First-principles data

| Crystal | Case | Method | Remark | Result |
|---|---|---|---|---|
| reaction Ir(hfac)* + O* → Ir* + CF3C(O)2CHC(CF3)O* on Ir(100) | hfac: hexafluoroacetylacetonate | rev-vdW-DF2 | this method puts whole depositions too far uphill | energy change of the surface reaction, each species adsorbed on its own 0.44 eV |
| wurtzite AlN | Zn-vacancy pair (Zn_Al–Va_N), net spin moment: 1 μB for charge -1, 0 μB for charge -2 | r2SCAN meta-GGA | a lower electronic state was found; one charge would lose its carrier to a band; such barriers missed their lab check, and real ones can be far lower | classical barrier to electron trapping by the defect in charge state -1, from configuration-coordinate curves 0.20 eV; ΔEb for e⁻ capture (Marcus), initial charge state -1 0.20 eV |
| m-HfO2 | S-Y pair (S_O–Y_Hf), charge 0, spin 1/2, on the O site with 3 Hf at a mean 2.08 Å, about C1 symmetry, nucleus: Hf with 6 O at 2.05 to 2.24 Å and 1 S at 2.44 Å, 2.44 Å from the atom with the most spin | r2SCAN on HSE06 geometries | this charge is never the stable one; the isotropic part lacks core polarization | ¹⁷⁷Hf Fermi contact hyperfine interaction 7.61 MHz; ¹⁷⁷Hf anisotropic hyperfine parameter b (A∥ = a + 2b) 2.86 MHz |
| Cs/1T-TiS2 monolayer with one upper-face S monovacancy (one Cs atom, no substrate) | as-landed position, atom supplied from below | r2SCAN+rVV10 | this method missed its lab check | signed height from the midplane of the layer, positive above -4.05 Å |